Calculated properties

crystal, space group, system, observed, functional, remark, result
rhombohedral LaGaO3, R-3c, "(11-20) surface, 5.6 Å film", -, GGA-PBE, -, conduction band minimum below the vacuum level 2.94 eV
HfN3TiZr, P3m1, "substitutional sodium on the zirconium site (NaZr), substitution level 1/4", -, GGA-PBE, -, cell length a 3.164 Å; unit-cell edge length c 7.710 Å; average distance from the impurity site to the 6 nearest atoms 2.330 Å; ΔV_atom/V_atom -0.279 %
LaRu2P2, I4/mmm, "(101) surface, 3.8 Å film", -, LDA, -, WF 4.71 eV
V2N3, P-3m1, "(10-10) surface, 7.2 Å film", -, GGA-PBEsol, -, E_surf 2.36 J/m²
GaLi2PTe, -, "(110)-oriented film, ≈10-Å-thick layer with the outermost Li substituted by Na, indices in the ordered crystal's lattice basis", -, revPBE, doubtful, density of states within about 0.2 eV of the Fermi energy 0.128 states/eV per atom
SrCu2B2O6, I4/mcm, -, -, GGA-PBEsol, not the ground state, max. atomic spin moment ms 0.007 μ_B
SSeW, P-3m1, "ultrathin sheet, 4L", -, PBE0@PBE, -, IP 5.06 eV
NaCl-type HK, -, -, "a = 5.71 Å (rock salt), density = 1470 kg/m³ (298 K)", GGA-PBEsol, -, cell length a 5.604 Å; ρ_calc 1.514 g/cm^3; mean nearest-neighbour distance 2.802 Å; mean interatomic distance between potassium and its 6 nearest neighbouring atoms 2.802 Å
CMoNNb, P3m1, "neutral niobium vacancy (VNb), 36-atom simulation cell, with respect to the elemental phases", -, GGA-PBE, doubtful: it includes the strain energy of another functional's geometry, defect formation energy 1.74 eV
Y2Si3N4O3, P-421m, "(100) surface, 11.5 Å film", -, LAK, -, theoretical bandgap energy 2.06 eV
α-cristobalite O2Si(001), -, 7.0 Å thick layer, O2Si (amorphous): ionisation energy = 9.4 eV, r2SCAN+D4, -, IP 8.40 eV
CuGaTe2, R3m, "substitutional phosphorus on the tellurium site (PTe) (next to 1 Cu and 3 Ga), 12.5% P-doped", -, revPBE, "doubtful: the average over energy may be far from the value at the Fermi level itself, and can even change the other way", density of states within about 0.4 eV of the Fermi energy 0.186 states/eV per atom